{"formula": "gas-phase ligand exchange between Mo(N(CH₃)₂)4 and AlH₃ yielding MoH(N(CH₃)₂)3 and AlH₂(N(CH₃)₂)", "xc": "PBE0-D3(BJ)//ωB97X-D3(BJ)", "remark": "not checked against measurements", "enthalpy change at 298 K from the separated reactants to the singlet activated complex of step 2 of 2 [kJ/mol]": -112.8}
{"formula": "gas-phase ligand exchange MoO2(acac)2 + BCl3 → MoO2(acac)Cl + BCl2OC(CH3)(CHC(CH3)(O))", "case": "acac: acetylacetonate", "xc": "PW6B95-D3(BJ)//ωB97X-D3(BJ)", "remark": "not checked against measurements; part of the path wasn't followed, so the barrier may be higher", "enthalpy of activation at 298 K measured from the separated reactants along the singlet path [kJ/mol]": 23.8}
{"formula": "oxidative addition reaction RhCl(CO)₂ + GeH₄ → RhH(GeH₃)Cl(CO)₂ in the gas phase", "xc": "PW6B95-D3(BJ)//ωB97X-D3(BJ)", "remark": "the same calculation in ωB97M-V missed its lab check on activation energies", "enthalpy change at 298 K from the separated reactants to the singlet activated complex of step 2 of 2 [kJ/mol]": -68.4}
{"formula": "Pt(CH₃)₂(cod) + SiHCl₃ → Pt(SiCl₃)(CH₃)(cod) + CH₄ in the gas phase (cod = 1,5-cyclooctadiene)", "case": "cod: 1,5-cyclooctadiene", "xc": "ωB97M-V//ωB97X-D3(BJ)", "remark": "not checked against measurements", "enthalpy change at 298 K from the separated reactants to the singlet activated complex of step 1 of 2 [kJ/mol]": 54.8}
{"formula": "gas-phase oxygen transfer Ir(hfac)(CO)2 + N2O → IrO(hfac)(CO)2 + N2", "case": "hfac: hexafluoroacetylacetonate", "xc": "PW6B95-D3(BJ)//ωB97X-D3(BJ)", "remark": "the same calculation in ωB97M-V missed its lab check on activation energies; a far lower saddle may exist", "enthalpy change at 298 K from the separated reactants to the singlet activated complex of step 2 of 2 [kJ/mol]": 186.1}
{"formula": "gas-phase ligand exchange Co(acac)2 + AlH(CH3)2 → CoH(acac) + Al(acac)(CH3)2", "case": "acac: acetylacetonate", "xc": "PW6B95-D3(BJ)//ωB97X-D3(BJ)", "remark": "not checked against measurements", "enthalpy of TS 2 of 2 at 298 K relative to the separated reactants, quartet surface [kJ/mol]": -105.0}
{"formula": "the gas-phase ligand exchange Rh(hfac)(CO)2 + BH3 → RhH(CO)2 + BH2OC(CF3)(CHC(CF3)(O))", "case": "hfac: hexafluoroacetylacetonate", "xc": "r²SCAN-D4//ωB97X-D3(BJ)", "remark": "not checked against measurements; one step's saddle wasn't found in DFT", "enthalpy change at 298 K from the separated reactants to the singlet activated complex of step 2 of 2 [kJ/mol]": -41.7}
{"formula": "the gas-phase ligand exchange Co(acac)2 + SiH2I2 → Co(acac)I + SiH2IOC(CH3)(CHC(CH3)(O))", "case": "acac: acetylacetonate", "xc": "ωB97M-V//ωB97X-D3(BJ)", "remark": "not checked against measurements", "enthalpy of TS 1 of 2 at 298 K relative to the separated reactants, quartet surface [kJ/mol]": -2.6}
{"formula": "gas-phase protolysis Ti(NH2)CpCl2 + NH3 → Ti(NH2)2CpCl + HCl", "xc": "r²SCAN-D4//ωB97X-D3(BJ)", "remark": "the same calculation in ωB97M-V missed its lab check on activation energies", "enthalpy change at 298 K from the separated reactants to the singlet activated complex of step 1 of 2 [kJ/mol]": 50.4}
{"formula": "insertion reaction Ta(CH₃)₃Cl₂ + GeH₂ → Ta(GeH₂CH₃)(CH₃)₂Cl₂ in the gas phase", "xc": "PBE0-D3(BJ)//ωB97X-D3(BJ)", "remark": "the same calculation in ωB97M-V missed its lab check on activation energies; part of the path wasn't followed, so the barrier may be higher", "enthalpy of activation at 298 K measured from the separated reactants along the singlet path [kJ/mol]": -18.8}
{"formula": "oxidative addition reaction RhCl(PF₃) + GeH₄ → RhH(GeH₃)Cl(PF₃) in the gas phase", "xc": "PBE0-D3(BJ)//ωB97X-D3(BJ)", "remark": "the same calculation in ωB97M-V missed its lab check on activation energies; a lower saddle may exist", "enthalpy of the transition state at 298 K relative to the separated reactants for step 2 of 2 on the triplet pathway [kJ/mol]": 35.9}
{"formula": "gas-phase reaction CoCp(CO)2 + SiF(OSiH3)3 → CoF(CO)2 + Si(OSiH3)3(cyclo[CHCHCHCHCH])", "case": "second reactant: a molecular model of a fluoride; surface modeled: silica", "xc": "ωB97M-V//ωB97X-D3(BJ)", "remark": "not checked against measurements; another of the model's groups binds in the highest saddle, which may lie too low", "enthalpy of the transition state at 298 K relative to the separated reactants for step 1 of 2 on the triplet pathway [kJ/mol]": 134.4}
{"formula": "reaction Ti(N(CH₃)₂)4(g) + SiH₂Cl₂(g) → Ti(N(CH₃)₂)3(SiHCl₂)(g) + HN(CH₃)₂(g)", "xc": "PBE0-D3(BJ)//ωB97X-D3(BJ)", "remark": "not checked against measurements; part of the path wasn't followed, so the barrier may be higher", "enthalpy change at 298 K from the separated reactants to the singlet activated complex of step 1 of 2 [kJ/mol]": 43.4}
{"formula": "gas-phase ligand exchange Rh(Me-amd)(CO)2 + AlCl3 → RhCl(CO)2 + Al(Me-amd)Cl2", "case": "Me-amd: N,N'-dimethylacetamidinate", "xc": "r²SCAN-D4//ωB97X-D3(BJ)", "remark": "not checked against measurements", "enthalpy change at 298 K from the separated reactants to the singlet activated complex of step 2 of 2 [kJ/mol]": -103.2}
{"formula": "metathesis reaction NiCl₂ + Al(C₂H₅)₃ → Ni(C₂H₅)Cl + Al(C₂H₅)₂Cl in the gas phase", "xc": "PBE0-D3(BJ)//ωB97X-D3(BJ)", "remark": "not checked against measurements", "enthalpy change at 298 K from the separated reactants to the singlet activated complex of step 2 of 2 [kJ/mol]": -93.7}
{"formula": "oxidative addition reaction MoCl₄ + GeH₄ → MoH(GeH₃)Cl₄ in the gas phase", "xc": "r²SCAN-D4//ωB97X-D3(BJ)", "remark": "the same calculation in ωB97M-V missed its lab check on activation energies; part of the path wasn't followed, so the barrier may be higher", "enthalpy of activation at 298 K measured from the separated reactants along the singlet path [kJ/mol]": 113.6}
{"formula": "the gas-phase addition VOCl3 + BCl3 → V(BCl2O)Cl4", "xc": "r²SCAN-D4//ωB97X-D3(BJ)", "remark": "not checked against measurements", "enthalpy change at 298 K from the separated reactants to the singlet activated complex of step 1 of 2 [kJ/mol]": 33.5}
{"formula": "gas-phase protolysis PtH(CH3)(cod) + H2 → PtH2(cod) + CH4", "case": "cod: 1,5-cyclooctadiene", "xc": "ωB97M-V//ωB97X-D3(BJ)", "remark": "this method missed its lab check on activation energies", "enthalpy change at 298 K from the separated reactants to the singlet activated complex of step 1 of 2 [kJ/mol]": 78.4}
{"formula": "gas-phase oxidative addition Rh(EtCp) + PH3 → RhH(EtCp)(PH2)", "xc": "PW6B95-D3(BJ)//ωB97X-D3(BJ)", "remark": "the same calculation in ωB97M-V missed its lab check on activation energies", "enthalpy of the transition state at 298 K relative to the separated reactants for step 2 of 2 on the triplet pathway [kJ/mol]": -113.6}
{"formula": "metathesis reaction YCl₃ + SiH₂Cl₂ → YHCl₂ + SiHCl₃ in the gas phase", "xc": "PBE0-D3(BJ)//ωB97X-D3(BJ)", "remark": "not checked against measurements", "enthalpy change at 298 K from the separated reactants to the singlet activated complex of step 1 of 2 [kJ/mol]": 29.6}
{"formula": "metathesis reaction Rh(CH₂CHCH₂)₃ + TiCl₄ → Rh(CH₂CHCH₂)₂Cl + Ti(CH₂CHCH₂)Cl₃ in the gas phase", "xc": "r²SCAN-D4//ωB97X-D3(BJ)", "remark": "not checked against measurements; part of the path wasn't followed, so the barrier may be higher; a lower saddle may exist", "enthalpy change at 298 K from the separated reactants to the singlet activated complex of step 1 of 2 [kJ/mol]": 63.3}
{"formula": "metathesis reaction Ta(CH₃)₃Cl₂ + Zn(C₂H₅)₂ → Ta(C₂H₅)(CH₃)₂Cl₂ + Zn(C₂H₅)(CH₃) in the gas phase", "xc": "PW6B95-D3(BJ)//ωB97X-D3(BJ)", "remark": "not checked against measurements; DFT didn't confirm the whole path", "enthalpy change at 298 K from the separated reactants to the singlet activated complex of step 2 of 2 [kJ/mol]": 8.9}
{"formula": "ligand swap between (cod)Pt(CH₃)₂ and Al(CH₃)₂Cl in the gas phase, forming (cod)Pt(CH₃)Cl + Al(CH₃)₃", "case": "cod: 1,5-cyclooctadiene", "xc": "PW6B95-D3(BJ)//ωB97X-D3(BJ)", "remark": "not checked against measurements; the saddle lies below the separated products; part of the path wasn't followed, so the barrier may be higher", "enthalpy of activation at 298 K measured from the separated reactants along the singlet path [kJ/mol]": -6.1}
{"formula": "homogeneous gas reaction of IrH(PF₃)₃ with N₂O yielding IrH(O)(PF₃)₃ and N₂ by transfer of an oxygen atom", "xc": "r²SCAN-D4//ωB97X-D3(BJ)", "remark": "the same calculation in ωB97M-V missed its lab check on activation energies; strong spin-orbit coupling is left out; a far lower saddle may exist", "enthalpy of the transition state at 298 K relative to the separated reactants for step 1 of 2 on the triplet pathway [kJ/mol]": 204.6}
{"formula": "gas-phase ligand exchange NbCp(CO)4 + Al(CH3)3 → Nb(CH3)(CO)4 + Al(CH3)2Cp", "xc": "PW6B95-D3(BJ)//ωB97X-D3(BJ)", "remark": "not checked against measurements; the saddle lies below the separated products; part of the path wasn't followed, so the barrier may be higher", "enthalpy of activation at 298 K measured from the separated reactants along the singlet path [kJ/mol]": 146.6}
{"formula": "the gas-phase ligand exchange BBr3 + Al(CH3)2Cl → BBr2Cl + Al(CH3)2Br", "xc": "ωB97M-V//ωB97X-D3(BJ)", "remark": "not checked against measurements", "enthalpy change at 298 K from the separated reactants to the singlet activated complex of step 2 of 2 [kJ/mol]": -29.8}
{"formula": "the gas-phase oxidative addition IrCl3 + N2H4 → Ir(NH2)2Cl3", "xc": "CCSD(T)//ωB97X-D3(BJ)", "remark": "the same calculation in ωB97M-V missed its lab check on activation energies; DFT didn't confirm the whole path; part of the path wasn't followed, so the barrier may be higher; strong spin-orbit coupling is left out; its basis overbinds saddles with such heavy atoms, so the barrier is probably too low", "enthalpy change at 298 K from the separated reactants to the singlet activated complex of step 2 of 2 [kJ/mol]": -141.7}
{"formula": "gas-phase reaction RuHF₄ + H₂ → RuH₂F₃ + HF", "xc": "PW6B95-D3(BJ)//ωB97X-D3(BJ)", "remark": "the same calculation in ωB97M-V missed its lab check on activation energies; a lower saddle may exist; one step's saddle wasn't found in DFT", "enthalpy of TS 1 of 2 at 298 K relative to the separated reactants, quartet surface [kJ/mol]": 149.3}
{"formula": "gas-phase reaction RhF₆ + HCl → RhClF₅ + HF", "xc": "CCSD(T)//ωB97X-D3(BJ)", "remark": "the same calculation in ωB97M-V missed its lab check on activation energies; DFT didn't confirm the whole path; its basis overbinds saddles with such heavy atoms, so the barrier is probably too low", "enthalpy of TS 2 of 2 at 298 K relative to the separated reactants, quartet surface [kJ/mol]": -21.4}
{"formula": "Pt(CH₃)₂(cod) + Si₂Cl₆ → Pt(SiCl₃)(CH₃)(cod) + SiCl₃CH₃ in the gas phase (cod = 1,5-cyclooctadiene)", "case": "cod: 1,5-cyclooctadiene", "xc": "PW6B95-D3(BJ)//ωB97X-D3(BJ)", "remark": "not checked against measurements; part of the path wasn't followed, so the barrier may be higher", "enthalpy change at 298 K from the separated reactants to the singlet activated complex of step 1 of 2 [kJ/mol]": 103.1}
{"formula": "the gas-phase insertion MoO2Cl2 + GeH2 → MoO2(GeH2Cl)Cl", "xc": "CCSD(T)//ωB97X-D3(BJ)", "remark": "the same calculation in ωB97M-V missed its lab check on activation energies; its basis overbinds saddles with such heavy atoms, so the barrier is probably too low", "enthalpy change at 298 K from the separated reactants to the singlet activated complex of step 2 of 2 [kJ/mol]": -132.7}
{"formula": "insertion reaction SiH₃N(CH₃)₂ + GeH₂ → CH₃N(CH₃)SiH₂GeH₃ in the gas phase", "xc": "ωB97M-V//ωB97X-D3(BJ)", "remark": "this method missed its lab check on activation energies; part of the path wasn't followed, so the barrier may be higher", "enthalpy of activation at 298 K measured from the separated reactants along the singlet path [kJ/mol]": -52.2}